{"compound": "4H-SiC:Mn (P63mc, [Mn] = 1.3×10²¹ cm⁻³, 2.78% of Si sites)", "system": "r2SCAN cell dimensions of the dopant-free crystal, periodic neutral dopants, k site 4-fold coordinated by C, local point group 3m, spin-orbit effects excluded", "method": "LAK on r2SCAN geometries", "remark": "not checked against measurements; another form is close in energy, and other methods may prefer it; one dopant per cell can't show mixed charge states", "number of free charge carriers in the host bands per impurity atom": 0.00}
{"compound": "4H-SiC (P63mc) with Ti on 1.56% of the C sites (7.6×10²⁰ cm⁻³)", "system": "periodic array of neutral dopants, site beside 4 Si (quasi-cubic), at the undoped r2SCAN lattice, site symmetry m, no spin-orbit coupling", "method": "LAK on r2SCAN geometries", "remark": "not checked against measurements", "number of free charge carriers in the host bands per impurity atom": 0.00}
{"compound": "InP:Cl (F-43m, N_Cl = 6.1×10²⁰ cm⁻³, 3.12% of P sites)", "system": "periodic array of neutral dopants, at the undoped r2SCAN+rVV10 lattice, site symmetry m, no spin-orbit coupling", "method": "r²SCAN", "remark": "not checked against measurements; the host is distorted throughout the cell; one dopant per cell can't show mixed charge states", "number of free charge carriers in the host bands per impurity atom": 0.00}
{"compound": "Al-doped 4H-SiC (P6₃mc, 0.781% of C sites substituted, 3.8×10²⁰ cm⁻³)", "system": "r2SCAN cell dimensions of the dopant-free crystal, periodic neutral dopants, k site 4-fold coordinated by Si, local point group 3m, spin-orbit effects excluded", "method": "LAK on r2SCAN geometries", "remark": "not checked against measurements; another form is close in energy, and other methods may prefer it; one dopant per cell can't show mixed charge states", "number of free charge carriers in the host bands per impurity atom": 0.00}
{"compound": "anatase TiO2 (I41/amd) with Si/(Si+Ti) = 6.25% (1.8×10²¹ cm⁻³)", "system": "neutral dopants arranged periodically, fixed undoped r2SCAN cell, without spin-orbit interaction", "method": "r²SCAN", "remark": "not checked against measurements", "number of free charge carriers in the host bands per impurity atom": 0.00}
{"compound": "1.4×10²¹ cm⁻³ C-doped InAlP2 (P-4m2 host, Al-site dopant fraction 12.5%)", "system": "chemically ordered alloy, supercell of neutral dopants, lattice constants from undoped r2SCAN, m dopant site, SOC not included", "method": "TASK on r2SCAN geometries", "remark": "not checked against measurements; another form is close in energy, and other methods may prefer it; one dopant per cell can't show mixed charge states", "number of free charge carriers in the host bands per impurity atom": 0.00}
{"compound": "As-doped InP (F-43m, 6.25% of P sites substituted, 1.2×10²¹ cm⁻³)", "system": "periodically repeated neutral impurity, at the pure host's r2SCAN+rVV10 lattice constants, SOC not included", "method": "TASK on r2SCAN geometries", "remark": "not checked against measurements", "number of free charge carriers in the host bands per impurity atom": 0.00}
{"compound": "Ge_Sn-doped Zn2SnO4 (P4122) at 25% site fraction, 3.1×10²¹ Ge/cm³", "system": "neutral dopants arranged periodically, fixed undoped r2SCAN cell, without spin-orbit interaction", "method": "HSE06 on r2SCAN geometries", "remark": "not checked against measurements", "number of free charge carriers in the host bands per impurity atom": 0.00, "calculated undoped band-gap energy Eg0 [eV]": 3.228}
{"compound": "Mn-doped 4H-SiC (P6₃mc, 1.56% of Si sites substituted, 7.6×10²⁰ cm⁻³)", "system": "r2SCAN cell dimensions of the dopant-free crystal, periodic neutral dopants, k site 4-fold coordinated by C, local point group 3m, spin-orbit effects excluded", "method": "HSE06 on r2SCAN geometries", "remark": "not checked against measurements; another form is close in energy, and other methods may prefer it; one dopant per cell can't show mixed charge states", "number of free charge carriers in the host bands per impurity atom": 0.00}
{"compound": "cubic SrTiO3 (Pm-3m) with Ce on 6.25% of the Ti sites (1.0×10²¹ cm⁻³)", "system": "periodic array of neutral dopants, at the undoped r2SCAN lattice, no spin-orbit coupling", "method": "r²SCAN", "remark": "not checked against measurements; forms that distort the whole host were lower", "number of free charge carriers in the host bands per impurity atom": 0.00}
{"compound": "2H-MoSe2 (space group P63/mmc) with Te replacing 1% of the Se atoms (3.2×10²⁰ cm⁻³)", "system": "neutral dopants periodically arranged in the layered bulk, cell fixed to the undoped r2SCAN+rVV10 one, spin-orbit interaction omitted", "method": "TASK on r2SCAN+rVV10 geometries", "remark": "not checked against measurements", "number of free charge carriers in the host bands per impurity atom": 0.00}
{"compound": "4H-SiC:Pb (P63mc, [Pb] = 1.3×10²¹ cm⁻³, 2.78% of Si sites)", "system": "ordered array of neutral impurities on hexagonal (h) sites, 4 nearest-neighbor C, pure host's r2SCAN lattice, local symmetry 3m, spin-orbit coupling neglected", "method": "HSE06 on r2SCAN geometries", "remark": "not checked against measurements; another form is close in energy, and other methods may prefer it", "number of free charge carriers in the host bands per impurity atom": 0.00, "calculated E_LUMO − E_HOMO of the doped cell over the sampled k-points [eV]": 3.056}
{"compound": "InAs:Sb (F-43m, N_Sb = 2.8×10²⁰ cm⁻³, 1.56% of As sites)", "system": "periodically repeated neutral impurity, at the pure host's r2SCAN+rVV10 lattice constants, SOC not included", "method": "r²SCAN", "remark": "not checked against measurements", "number of free charge carriers in the host bands per impurity atom": 0.00}
{"compound": "β-Ga2O3 (C2/m) with B on 1.67% of the Ga sites (6.3×10²⁰ cm⁻³)", "system": "periodic array of neutral dopants, site beside 4 O, at the undoped r2SCAN lattice, site symmetry m, no spin-orbit coupling", "method": "r²SCAN", "remark": "not checked against measurements; another form is close in energy, and other methods may prefer it", "number of free charge carriers in the host bands per impurity atom": 0.00}
{"compound": "diamond (Fd-3m) with Sn on 0.781% of the C sites (1.4×10²¹ cm⁻³)", "system": "periodic array of neutral dopants, at the undoped r2SCAN lattice, no spin-orbit coupling", "method": "r²SCAN", "remark": "not checked against measurements", "number of free charge carriers in the host bands per impurity atom": 0.00}
{"compound": "rutile GeO2 (P42/mnm) with a 4.17% Hf fraction on the Ge sublattice (1.5×10²¹ cm⁻³)", "system": "neutral dopants arranged periodically, fixed undoped r2SCAN cell, without spin-orbit interaction", "method": "r²SCAN", "remark": "not checked against measurements", "number of free charge carriers in the host bands per impurity atom": 0.00}